DFT results

r2SCAN+rVV10 predicts that the reaction P-O + H2S → P-SH + H-O of one molecule with one P-O bond in BPSG dielectric containing three boron and two phosphorus atoms per 14 silicon atoms (represented by Si28B6P4O75) (at one 1.57 Å bond picked as typical, with the attacked P bonded to 4 O, and the leaving O to 1 P and 1 Si at an angle of 123° to the bond, before the molecule comes) (remark: the glass is a bond-switching model) has a Bader charge on P at the site of attack of 3.77 e and a net atomic charge of the leaving O from Bader analysis of -1.59 e.
r2SCAN+rVV10 predicts that the reaction P=O + HCl → P(Cl)-OH of one molecule with one P=O bond in glassy phosphosilicate network of composition Si32P4O74 with 0.125 P atoms per Si (at one 1.45 Å bond picked for a low transition state, with the attacked P bonded to 4 O, and the double bond's O to 1 P, with the molecule beside it, before it reacts) (remark: the glass is a bond-switching model) has a Bader charge on P at the site of attack of 3.80 e, a Bader charge on the O atom of the double bond of -1.47 e, an AIM charge on the chlorine atom from the reactant molecule of -0.42 e and a Bader charge of the transferred hydrogen of 0.41 e.